## baddeleyite-type HfO2, interstitial tantalum atom, charge 0, spin 1/2, about C1 symmetry, nucleus: Hf with 7 O at 2.07 to 2.30 Å and 1 Ta at 2.60 Å, 2.6 Å from the atom with the most spin
HSE results
remark: hardly checked against measurements for such a metal; the orbital term is left out, and may be large; the isotropic part lacks core polarization
isotropic ¹⁷⁷Hf hyperfine coupling a: -8.32 MHz
axial ¹⁷⁷Hf hyperfine coupling b (A∥ = a + 2b): 3.72 MHz

## HfZrO4 [Pc], interstitial N, polar orthorhombic phase, Hf and Zr in alternate (001) planes, charge +2, spin 1/2, about C1 symmetry, nucleus: Hf with 7 O at 2.07 to 2.30 Å, 3.09 Å from the atom with the most spin
PBEsol on HSE06 geometries results
remark: the isotropic part lacks core polarization
isotropic ¹⁷⁷Hf hyperfine coupling a: 26.1 MHz
axial ¹⁷⁷Hf hyperfine coupling b (A∥ = a + 2b): 3.81 MHz